Calculated properties

With HSE06 hybrid DFT, we obtain for Cs2F4O2Os [I4/mmm] a calculated energy gap between occupied and unoccupied states of 3.177 eV.
Calculations on substitutional S on the Se site in CsCuSe2Zn [Cmme] (25% S-doped) with HSE06 hybrid DFT (remark: doubtful) yield a cell length b of 14.22 Å.
Calculations on barium iodide [P31m] with HSE06@PBE yield a calculated largest eigenvalue gap in the neighborhood of the Fermi level of 3.933 eV and a calculated energy gap between occupied and unoccupied states of 3.933 eV.
With DFT (PBEsol), we obtain for substitutional Au on the Mo site in molybdenum diphosphide [Cmc21] (1 of 12 replaced) a density of states within about 0.4 eV of the Fermi energy of 0.233 states/eV per atom.
With DFT (PBEsol), we obtain for substitutional P on the Sn site (next to 2 Ge and 2 Si) in GeSi9Sn2 [P1] (1 of 4 replaced) (remark: doubtful) a substitution energy of -0.13 eV.
Calculations on substitutional Li on the Au site in AuCu3 [Pmmm] (1 of 8 replaced) with BEEF-vdW yield a density of states within about 0.4 eV of the Fermi energy of 0.284 states/eV per atom.
Calculations on a neutral missing Mg atom (next to 1 Ir, 3 Mg and 12 Zn) in IrMg3Zn8 [Cm] (36-atom simulation cell, with respect to the elemental phases) with DFT (PBEsol) yield an E_form of 1.22 eV.
Calculations on the AuPd2Pt(10-10) surface [R-3m] (film 8.0 angstroms in thickness) with PET-OMAD-S (machine-learned potential) yield a surface energy σ of 1.66 J/m².
Calculations on the Pd4Si2Sr(001) surface [P42/mnm] (film 3.8 angstroms in thickness) with HSE12s yield a work function Φ of 3.64 eV.
With r2SCAN meta-GGA, we obtain for the ordered ZrNi2In0.5Ga0.5(11-20) surface [P-3m1] (film 10.4 angstroms in thickness) a surface energy σ of 1.88 J/m².
Calculations on substitutional N on the O site (site 4 of 8) in ordered Hf0.75Ti0.25O2 [Pm] (1 of 32 replaced) with r2SCAN meta-GGA yield a substitution energy of 5.03 eV.
Calculations on substitutional Ag on the Al site in 3R-copper aluminum oxide (1 of 16 replaced) with HSE06 hybrid DFT yield a calculated largest eigenvalue gap in the neighborhood of the Fermi level of 2.247 eV, a calculated energy gap between occupied and unoccupied states of 1.042 eV, a net spin magnetisation per cell of 2 μB and a largest on-site spin moment of 0.779 μB.
With rVV10, we obtain for ZrTiSe4 [P2/m] a density of states within about 0.4 eV of the Fermi energy of 0.304 states/eV per atom.
Calculations on a neutral missing Si atom (site 2 of 2) in Mg3N8Si3Y2 [Pm] (32-atom host supercell) with PBE0 yield a calculated largest eigenvalue gap in the neighborhood of the Fermi level of 0.739 eV, a calculated energy gap between occupied and unoccupied states of 0.000 eV, a net spin magnetisation per cell of 4 μB and a largest on-site spin moment of 0.658 μB.
Calculations on a neutral missing Ba atom (12-fold site) in Ba3In2O5Se [P4/mmm] (33-atom simulation cell, with respect to the elemental phases) with PET-OMAD-S+D3(BJ) (machine-learned potential) yield an E_form of 7.79 eV.
With r2SCAN meta-GGA, we obtain for the ordered PbS0.2Se0.4Te0.4(010) surface [C2/m] (film 4.4 angstroms in thickness) a surface energy σ of 0.21 J/m².
With HSE06 hybrid DFT, we obtain for the (100) surface of SrRhGa3 [I4mm] (8.7 Å film) a work function Φ of 3.33 eV.
With PBEsol+SOC, we obtain for CoCu [R-3m] a total magnetic moment per atom of 0.78 μB/atom.
Calculations on the Co2Ge2La2N(010) surface [C2/m] (film 7.9 angstroms in thickness) with r2SCAN meta-GGA yield a density of states within about 0.2 eV of the Fermi energy of 0.776 states/eV per atom.
Calculations on MgAg2GeS4 [I-4] with HSE06 hybrid DFT yield a formation energy per atom of -0.65 eV/atom.
Calculations on the NiP2Si(11-20) surface [P3m1] (film 5.2 angstroms in thickness) with DFT (PBEsol) yield a work function Φ of 4.92 eV.
Calculations on Ca3IrPdSr2 [P-1] with DFT-LDA (remark: doubtful: it includes the strain energy of another functional's geometry) yield a formation energy per atom of -0.35 eV/atom.
Calculations on the zirconium monosulfide(100) surface [P4/nmm] (film 16.1 angstroms in thickness) with r2SCAN+SOC yield a work function Φ of 3.29 eV.
With r2SCAN meta-GGA, we obtain for Ba2MnO2S4U [I4/mmm] a largest on-site spin moment of 4.371 μB.